Simulation summary

| Compound | Case | Method | Remark | E_ads before reaction (negative = bound) [eV] | ΔE_rxn from the separated reactants to the separated products [eV] | Reaction energy excluding product desorption (separated reactants to adsorbed products) [eV] | Desorption energy of the volatile product [eV] |
|---|---|---|---|---|---|---|---|
| H-covered Si(001)-2×1 with unrebonded SB steps | reaction BCl3(g) + H* → BCl2* + HCl(g) (exchange with a surface group; the two bonds swap partners) at a surface Si atom at a step's edge, 4.73 nm² cell | ωB97M-V//r2SCAN+rVV10 with a CCSD(T) cluster correction | not checked against measurements | -0.36 | 0.50 | 0.28 | 0.22 |